Simulation summary

Formula  Space group  System  Functional  Remark  Result
gaseous CoH  -  name: cobalt monohydride  ωB97M-V//ωB97X-D3(BJ)  -  ground-state spin multiplicity (2S + 1) 3
CO2 on chlorine-terminated monoclinic HfO2(-111) with terminal and bridging Cl densities of 2.3 and 6.9 per nm²  -  coverage 0.76 per nm², intact  r2SCAN+rVV10  -  closest nonbonded contact between adsorbate C and surface Cl 3.25 angstrom; largest-magnitude change in C-O bond length on adsorption (signed) 0.003 angstrom
gas-phase ion-pair formation e⁻ + TaCl4(acac) → TaCl3(acac)⁺ + Cl⁻ + e⁻  -  acac: acetylacetonato  PBE0-D3(BJ)//ωB97X-D3(BJ)  not checked against measurements  thermochemical threshold at 0 K 6.40 eV
amorphous WO3 slab with a surface OH density of 4.1 per nm², modeling the native oxide on tungsten  -  reaction O-H* + Mo(NtBu)2(NMe2)2 → O-Mo(NtBu)2(NMe2)* + HNMe2 (Mo(NtBu)2(NMe2)2 = bis(tert-butylimido)bis(dimethylamido)molybdenum), 1.46 nm² cell  optB88-vdW//r2SCAN+rVV10  not checked against measurements; one patch of a glass that a learned potential made; other bonds change too; the product isn't quite the equation's  overall reaction energy, separated reactants to separated products -1.80 eV
an isolated pair of neutral Rb and Pd atoms  -  lowest electronic state found, relative to the separate atoms  scalar-relativistic CCSD(T)  not checked against measurements  pair interaction energy at an interatomic distance of 1.6 Å 11.42 eV; pair interaction energy at an interatomic distance of 1.8 Å 3.678 eV; pair interaction energy at an interatomic distance of 2 Å 0.615 eV; pair interaction energy at an interatomic distance of 2.2 Å -0.543 eV; pair interaction energy at an interatomic distance of 2.4 Å -0.977 eV
parkerite-type Ni3Bi2Se2  -  r2SCAN structure, axes c < b < a  r2SCAN + Boltzmann transport with a constant mean free path  not checked against measurements  transverse Lorentz-force magnetoresistance Δρ/ρ (mean over three axes, B × MFP = 100 T nm) 1.4 %; transverse Lorentz-force magnetoresistance Δρ/ρ (mean over three axes, B × MFP = 1000 T nm) 42 %; longitudinal orbital magnetoresistance Δρ/ρ at Bℓ = 100 T nm, averaged over three axes 0.78 %; longitudinal orbital magnetoresistance Δρ/ρ at Bℓ = 1000 T nm, averaged over three axes 19 %
amorphous TiO2 with 4.1×10¹⁴ OH/cm²  -  reaction MoCl5 → MoCl4* + Cl* at a full inhibitor layer of 3-hexyne (bound by hexyne + H* → C6H11*; 2.7 per nm²), less one molecule per cell,, 1.46 nm² cell  r2SCAN+rVV10  not checked against measurements; an unconfirmed saddle; one patch of a glass that a learned potential made  E_TS − E(separated reactants) -1.09 eV; activation barrier from the adsorbed state 0.36 eV; ΔE_TS, inhibited minus uninhibited surface, each at its best site 0.32 eV
the gas-phase dissociation ZnEt(NHMe)⁺ → Zn(NHMe)⁺ + C2H5  -  -  ωB97M-V//ωB97X-D3(BJ)  not checked against measurements; a ground state's spin is unsure  reaction energy for dissociation at 0 K 2.94 eV
monolayer SnTe in the SnS structure  -  at +1% biaxial strain, uniform polarization reversal at fixed lattice  r2SCAN+rVV10  not checked against measurements  energy barrier ΔE for ferroelectric switching 16.50 meV per 4-atom cell
antipolar orthorhombic HfO2 (Pbca) with 12.5% of the cations replaced by Al and 6.25% of the anions by F  -  stress-free, one quasi-random Hf28Al4O60F4 cell  r²SCAN  not checked against measurements; a more distorted form of the stress-free polar phase is lower  energy above the polar orthorhombic phase (Pca2_1) 2.7 meV per formula unit
V_O–F complex near the a-Al2O3/a-In3GaZn2O8 interface  -  2.2 Å into the amorphous Al2O3 from interface 1  HISS  one site in one model; not checked against measurements  F binding energy at fixed charge state q = +1 (free-atom reference, positive = bound) 6.89 eV
4H-SiC(0001), with one H on each top Si atom  -  surface Si atom (bonded to 3 C, and to O of the adsorbate; level with the adsorbate-free surface's top heavy atom) beside reacted H2O2 (split into OH (with H from the slab, on Si) and H2O (with no bond to the surface)), coverage 1.02 per nm²  r2SCAN on r2SCAN+rVV10 geometries  other products may be lower  ground-state q_Bader(Si) 2.90 e; final-state Bader charge of Si, including the core-hole charge 2.15 e
CCO(ads) on Ru(10-11)  -  -  optB88-vdW//rev-vdW-DF2  the same calculation in rev-vdW-DF2 missed its lab check  E_f [CH4(g)/H2O(g)/H2(g) reference] 2.05 eV
EtOH adsorbed on hydroxylated α-Al2O3(0001), with 15.3 bridging OH per nm²  -  coverage 0.73 per nm², intact  RPBE-D3//r2SCAN+rVV10  not checked against measurements  adsorption energy, negative when adsorption is favourable -0.72 eV
the gas-phase reaction VH4 → VH3 + H  -  -  a collision-limit estimate on ωB97M-V//PBE0-D3(BJ)  not checked against measurements  maximum possible log10 k∞ at 200 °C, k∞ in s⁻¹ -1.4; maximum possible log10 k∞ at 300 °C, k∞ in s⁻¹ 1.7; maximum possible log10 k∞ at 400 °C, k∞ in s⁻¹ 3.8
Mg + Fe system (two neutral atoms in free space)  -  lowest electronic state found, the interaction energy over the bare nuclei's repulsion  scalar-relativistic r2SCAN  not checked against measurements  ratio of the interatomic potential to the unscreened nuclear Coulomb repulsion at 0.15 Å 0.355; ratio of the interatomic potential to the unscreened nuclear Coulomb repulsion at 0.2 Å 0.270; ratio of the interatomic potential to the unscreened nuclear Coulomb repulsion at 0.25 Å 0.213; ratio of the interatomic potential to the unscreened nuclear Coulomb repulsion at 0.3 Å 0.173; ratio of the interatomic potential to the unscreened nuclear Coulomb repulsion at 0.35 Å 0.136; ratio of the interatomic potential to the unscreened nuclear Coulomb repulsion at 0.4 Å 0.107
D022 Al3Hf  I4/mmm, #139  r2SCAN structure  HSE06 + Boltzmann transport with a constant mean free path  not checked against measurements  transverse Lorentz-force magnetoresistance Δρ/ρ (mean over three axes, B × MFP = 100 T nm) 0.56 %; transverse Lorentz-force magnetoresistance Δρ/ρ (mean over three axes, B × MFP = 1000 T nm) 24 %; longitudinal orbital magnetoresistance Δρ/ρ at Bℓ = 100 T nm, averaged over three axes 0.23 %; longitudinal orbital magnetoresistance Δρ/ρ at Bℓ = 1000 T nm, averaged over three axes 9.0 %
monoclinic (P21/c) Hf0.5Zr0.5O2 with Ga on 6.25% of the cation sites and F on 3.12% of the anion sites  -  stress-free, one quasi-random Hf15Zr15Ga2O62F2 cell  r2SCAN+rVV10  not checked against measurements  pseudocubic short-axis length 5.112 angstrom; second-longest pseudocubic lattice parameter 5.169 angstrom; longest edge of the pseudocubic cell 5.307 angstrom
am-Ga2O3  -  Ga atom (bonded to 4 O; 3.91 Å from the defect) at an O vacancy (charge 0; the missing O was bonded to 3 Ga; nearest metals Ga at 1.7 Å, Ga at 1.9 Å, Ga at 3.1 Å, Ga at 3.2 Å and Ga at 3.7 Å)  HSE06 on r2SCAN geometries  such values missed their lab check; a learned potential made the glass; includes a lasting rearrangement of the glass  ⁷¹Ga C_Q 28.1 MHz
bare Cu(111)  -  ordered monolayer of the alcohol C18H38O (R-OH → RO* + ½ H2, R = octadecyl), 3.64 molecules per nm², 1 per cell  optB88-vdW on rev-vdW-DF2 geometries  this kind of calculation missed its lab check; such changes were mostly too negative; noisy by about 0.05 eV  overlayer-induced change in work function ΔW -1.50 eV
Si3N4  -  recoiling Si atom, β-Si3N4 structure, bonded to 4 N, 182-atom cell at 0 K, kicked along [-0.23 -0.31 0.54 1], 41° from pointing at a bonded neighbour, on a line that passes 0.8 Å from the N atom 3.8 Å ahead, one trajectory after a recoil of 56.3 eV  r²SCAN  not checked against measurements  maximum potential energy along the trajectory relative to the perfect crystal 41.44 eV
am-InGaZnO4  -  O atom (bonded to 1 In, 1 Ga and 1 Zn; 3.66 Å from the defect) at an O vacancy (charge 0; the missing O was bonded to 2 Ga and 1 Zn; nearest metals Ga at 1.3 Å, Zn at 1.9 Å, Ga at 2.5 Å, Ga at 3.1 Å and Zn at 3.4 Å)  HSE06 on r2SCAN geometries  such values missed their lab check; a learned potential made the glass  NQCC C_Q for ¹⁷O 5.52 MHz
BH3 on F-precovered Ir(111) (13.6 F/nm²)  -  1.03 nm² cell  RPBE//rev-vdW-DF2  the same calculation in rev-vdW-DF2 missed its lab check on clean surfaces; it binds differently on the clean surface  change in adsorption energy relative to the clean surface (positive = weaker binding) 2.27 eV
Al substituting for Hf paired with an O vacancy at the 180° domain wall on (100) in polar orthorhombic (Pca2₁) Hf0.5Zr0.5O2  -  with the tetragonal pattern reversed and the polar layers in register, cations ordered in planes that alternate along c, charge +1, defect at (0, 0, 0) and (0.25, -0.25, -0.25) of the non-polar parent's cell, 3-fold O site, one defect per 51 Å² of wall  r2SCAN+rVV10  not checked against measurements; the defect partly reverses its neighbours; the defect changes its form as the wall passes; uncorrected for its images' field, which can attract the wall  absolute value of the defect energy difference between the two domains 0.543 eV